Calculated properties

Hf2Se3Te in P3m1, neutral Se-on-Te antisite, 24-atom cell, from the pure elements / MS2 (remark: doubtful: it includes the strain energy of another functional's geometry) / E_form: -0.86 eV
dhcp Cu(0001) slab, film thickness 18.7 Å / MS2 / calculated Eg: 0.00 eV [lab value: bulk Cu (phase not stated): band gap = 0 eV (a metal, no gap)]